Simulation summary

r2SCAN+SOC run on CsUO3F [P21/m, no. 11] finished: valence-band spin splitting Δv = 0.00 meV, coefficient α of the SOC-induced valence-band spin splitting = 0.00 eV Å, CB spin splitting = 0.00 meV, k-linear conduction-band spin-splitting coefficient = 0.00 eV Å
r2SCAN+SOC run on C2H6N2O2 [P21/c] finished: valence-band spin splitting Δv = 0.00 meV, coefficient α of the SOC-induced valence-band spin splitting = 0.00 eV Å, CB spin splitting = 0.00 meV, k-linear conduction-band spin-splitting coefficient = 0.00 eV Å
r2SCAN+SOC run on RbNa5Be8O11 [P-1] finished: valence-band spin splitting Δv = 0.00 meV, coefficient α of the SOC-induced valence-band spin splitting = 0.00 eV Å, CB spin splitting = 0.00 meV, k-linear conduction-band spin-splitting coefficient = 0.00 eV Å
r2SCAN+SOC run on Ba2GeSi3O10 [P21, no. 4] finished: valence-band spin splitting Δv = 3 meV, CB spin splitting = 0.00 meV
r2SCAN+SOC run on Rb2CePd3S6 [Fmmm, no. 69] finished: valence-band spin splitting Δv = 0.00 meV, coefficient α of the SOC-induced valence-band spin splitting = 0.00 eV Å, CB spin splitting = 0.00 meV, k-linear conduction-band spin-splitting coefficient = 0.00 eV Å
r2SCAN+SOC run on KLiTlCl3 [P21/m, no. 11] finished: valence-band spin splitting Δv = 0.00 meV, coefficient α of the SOC-induced valence-band spin splitting = 0.00 eV Å, CB spin splitting = 0.00 meV, k-linear conduction-band spin-splitting coefficient = 0.00 eV Å
r2SCAN+SOC run on AlSe2 [C2/m, no. 12] finished: valence-band spin splitting Δv = 0.00 meV, coefficient α of the SOC-induced valence-band spin splitting = 0.00 eV Å, CB spin splitting = 0.00 meV, k-linear conduction-band spin-splitting coefficient = 0.00 eV Å
r2SCAN+SOC run on Li2Mg3H8 [Cmce, no. 64] finished: valence-band spin splitting Δv = 0.00 meV, coefficient α of the SOC-induced valence-band spin splitting = 0.00 eV Å, CB spin splitting = 0.00 meV, k-linear conduction-band spin-splitting coefficient = 0.00 eV Å
r2SCAN+SOC run on CaMoN2 [P63/mmc, no. 194] finished: valence-band spin splitting Δv = 0.00 meV, coefficient α of the SOC-induced valence-band spin splitting = 0.00 eV Å, CB spin splitting = 0.00 meV, k-linear conduction-band spin-splitting coefficient = 0.00 eV Å
r2SCAN+SOC run on C19H16F4O [P-1, no. 2] finished: valence-band spin splitting Δv = 0.00 meV, coefficient α of the SOC-induced valence-band spin splitting = 0.00 eV Å, CB spin splitting = 0.00 meV, k-linear conduction-band spin-splitting coefficient = 0.00 eV Å
r2SCAN+SOC run on RbAgScBr5 [C2/c] finished: valence-band spin splitting Δv = 0.00 meV, coefficient α of the SOC-induced valence-band spin splitting = 0.00 eV Å, CB spin splitting = 0.00 meV, k-linear conduction-band spin-splitting coefficient = 0.00 eV Å
r2SCAN+SOC run on PbWO3(SeO3) [P-1, no. 2] finished: valence-band spin splitting Δv = 0.00 meV, coefficient α of the SOC-induced valence-band spin splitting = 0.00 eV Å, CB spin splitting = 0.00 meV, k-linear conduction-band spin-splitting coefficient = 0.00 eV Å
r2SCAN+SOC run on AgHg2BS4 [Pmn21, no. 31] finished: valence-band spin splitting Δv = 13 meV, CB spin splitting = 0.00 meV
r2SCAN+SOC run on Fr3KTe2O8 [P-3m1, no. 164] finished: valence-band spin splitting Δv = 0.00 meV, coefficient α of the SOC-induced valence-band spin splitting = 0.00 eV Å, CB spin splitting = 0.00 meV, k-linear conduction-band spin-splitting coefficient = 0.00 eV Å
r2SCAN+SOC run on C12H12CdO6 [C2221, no. 20] finished: valence-band spin splitting Δv = 0.00 meV, CB spin splitting = 0.00 meV
r2SCAN+SOC run on NaLiHgO2 [P3m1, no. 156] finished: valence-band spin splitting Δv = 52 meV, coefficient α of the SOC-induced valence-band spin splitting = 0.12 eV Å, CB spin splitting = 0.00 meV, k-linear conduction-band spin-splitting coefficient = 0.28 eV Å